Simulation summary

initially bare monoclinic HfO2(-111), after adding 10.7 HF per nm², one impact of a neutral 25 eV Ar atom, at normal incidence onto a 0 K slab, aimed 0.1 Å from the highest Hf, flight line 1.08 Å from F (height 1.5 Å above the top) and 1.79 Å from F (height 0.9 Å above the top); r2SCAN molecular dynamics (remark: not checked against measurements; one trajectory, not a mean); outgoing angle of the reflected argon atom with respect to the surface normal: 32 deg; change in flight direction of the Ar projectile on reflection: 148 deg; exit angle of the HF ejected from the front (from the normal): 43 degrees